HSE06 ΔSCF on r2SCAN+rVV10 geometries gives a surface Hf atom (bonded to 3 F and 4 O; 2.7 Å below the surface's top heavy atom; one of 3 alike) of fluorinated (-111) surface of monoclinic HfO₂ with 18.3 F atoms per nm² (remark: its lab check passed, but had no case like this; the surface is metastable, as it has a lower form; less sure for a transition metal in a compound) a Hf 4f7/2 chemical shift referenced to the substrate's own Hf 4f7/2 line of 0.82 eV.